Mg6Al2ScGaO12 (Pm, No. 6) was studied in PBEsol, where its alloy formation enthalpy from the R3m parent compounds Mg3AlGaO6 and Mg3AlScO6 equals -3.242 meV per atom.